formula, space group, system, method, remark, result
Y₃SnTe₂, C2/c, -, r²SCAN, -, unit cell dimension a 7.620 Å; cell length b 13.14 Å; lattice constant c 7.595 Å
Nb₂C, P3̄m1, "Hf replacing Nb, 1 out of 18", PBEsol, -, DOS near EF (about ±0.4 eV) 0.531 states/eV per atom
Zn3Sn2O7, Cmc21, "neutral Sn vacancy, 48-atom cell, from the pure elements", HSE06, doubtful: it includes the strain energy of another functional's geometry, formation energy E_f 11.45 eV
Rb₂MoO₂S₂, C2/c, "W replacing Mo, 1 out of 4", r²SCAN, -, calculated width of the largest electronic gap close to EF 2.500 eV; calculated ε(lowest unoccupied) − ε(highest occupied) 2.500 eV
Ba2Pd4ZnAs3, P-4m2, "Au substituting for Pd (site 2 of 3), 1 in 16", SevenNet-l3i5 (machine-learned potential), -, substitution energy 0.62 eV
ordered Ba₀.₅Ca₀.₅(0 0 1), P4/nmm, t_film = 9.0 Å, r²SCAN+SOC, -, work function φ 2.22 eV
natrochalcite-type NaH₃Co₂Mo₂O₁₀, -, "F replacing O (next to 1 Mo), 1 out of 20", HSE06, -, unit cell dimension a 9.376 Å; cell length b 6.390 Å; lattice constant c 7.649 Å; average distance from the impurity site to its closest neighbour 1.964 Å; relative change in mean atomic volume 0.896 %
Ti3Al7, C2/m, "(110) surface, 11.2 Å film", EAM (force field), -, surface formation energy 1.14 J/m²
Sr3CoZnO6, R-3c, "In substituting for Zn, 1 in 4", PBEsol, -, DOS near EF (about ±0.4 eV) 0.351 states/eV per atom; DOS spin polarization near EF -69.83 %; net spin magnetic moment per cell 3 μ_B; largest local magnetic moment (spin contribution) 0.638 μ_B
Sr4Sb2N, I4/mmm, "(100) surface, 12.6 Å film", HSE06, doubtful: it includes the strain energy of another functional's geometry, surface formation energy 0.62 J/m²
Zr₃O, P6₃22, -, LDA, -, DOS near EF (about ±0.4 eV) 0.723 states/eV per atom
Zr6PdSe2, -, "(10-10) film, about 13 Å thick (on the ordered crystal's own axes), with Ti for the outermost Zr", PBEsol, -, net spin moment 0.16 μB per atom
LaZrAs, P4/nmm, "neutral La-on-Zr antisite, 24-atom cell, from the pure elements", HSE06, doubtful: it includes the strain energy of another functional's geometry, formation energy E_f 1.02 eV
Pb₃CdS₄(1 0 0), Imm2, t_film = 6.1 Å, HSE06, -, surface formation energy 0.54 J/m²
ZrTi2N3, I4/mmm, "neutral Zr vacancy, 30-atom cell", vdW-DF2, -, DOS near EF (about ±0.4 eV) 0.367 states/eV per atom
TaWS₃Se, P1, -, HSE06+D3(BJ), "doubtful: the cells may differ in a second way, such as a distortion that only some of them made, so their differences needn't come from the stated change", DOS near EF (about ±0.4 eV) 0.299 states/eV per atom
half-Heusler MgCuSb, F-43m, "(110) surface, 4.4 Å film", r²SCAN, -, mean nearest-neighbor separation 2.546 Å; film thickness t from the outermost nuclear positions 2.248 Å; shortest interatomic distance 2.511 Å
BaMgGe(1 1 0), P2₁3, t_film = 10.2 Å, HSE06, -, mean nearest-neighbor separation 2.828 Å; film thickness t from the outermost nuclear positions 9.093 Å; shortest interatomic distance 2.541 Å
TlSbF6, C2/m, -, PBEsol, -, wavenumber of the lowest-lying optical phonon at the Brillouin zone centre (negative if imaginary) 23.38 1/cm
ordered Zr₀.₅Ti₀.₅B₂(112̄0), P6/mmm, t_film = 4.6 Å, LDA, doubtful, DOS near EF (about ±0.2 eV) 0.421 states/eV per atom
HfTi2Ni2Si3, Pm, "neutral Hf-on-Ni antisite (3-fold site), 32-atom cell, from the pure elements", PBEsol, -, formation energy E_f 1.01 eV
HfTiV₂O₈, -, "(100)-oriented slab, around 10 Å in thickness, indices relative to the ordered structure's axes, outermost O exchanged for S", r²SCAN, -, net spin moment 0.22 μB per atom
Ti₃Fe₂Al(1 0 1), P4/mmm, t_film = 8.3 Å, MS0, -, work function φ 3.67 eV
PdNiIn₃, P3̄m1, -, PBEsol, -, enthalpy of formation -0.34 eV/atom